DFT results

## homoepitaxial Ru adatom at the A step of Ru(0001) (square microfacet, Zn in every third edge site)
r2SCAN+rVV10 results
remark: this method missed its lab check on metal adatoms; the adatom is metastable, as it's lower once it enters or rearranges the surface; the slab's magnetism may be an artefact; the added element's arrangement is assumed
adsorption energy of the adatom attached to the step from the lower terrace, free-atom reference (negative = bound): -6.340 eV

## Rh/Rh(111), single adatom at a B-type step with alternating Rh and Ni edge atoms
r2SCAN+rVV10 results
remark: this method missed its lab check on metal adatoms; functionals disagree on its spin; the slab's magnetism may be an artefact; the added element's arrangement is assumed
adsorption energy of the adatom attached to the step from the lower terrace, free-atom reference (negative = bound): -5.119 eV

## homoepitaxial Cu adatom at a close-packed step of Cu(100), Sn solute atoms sitting in every other site of the step edge
r2SCAN+rVV10 results
remark: this method missed its lab check on metal adatoms; the adatom is metastable, as it's lower once it enters or rearranges the surface; the added element's arrangement is assumed
adsorption energy of the adatom attached to the step from the lower terrace, free-atom reference (negative = bound): -3.836 eV

## one adsorbed Ir atom at an A-type step (square microfacet) of Ir(111) with an alternating Ir–In step edge
PBEsol results
remark: the same calculation in r2SCAN+rVV10 missed its lab check on metal adatoms; the adatom is metastable, as it's lower once it enters or rearranges the surface; the added element's arrangement is assumed
adsorption energy of the adatom attached to the step from the lower terrace, free-atom reference (negative = bound): -7.616 eV